| Compound | Space group | Method | Result | measured |
|---|---|---|---|---|
| zinc blende BeSe | - | r2SCAN+D4 | static k value 7.4 | - |
| InGaTe2S | Cm | BEEF-vdW | mean atomic volume 31.6 Å^3/atom | - |
| Co3Cu | Immm | EAM (force field) | highest Γ-point phonon frequency of the simulation cell 309.1 1/cm | - |
| pyrite-type SnO2 | - | DD-RSH-CAM | calculated energy band gap 3.57 eV | SnO2 (phase not stated): band gap 3.5 eV (before swift heavy ion irradiation) |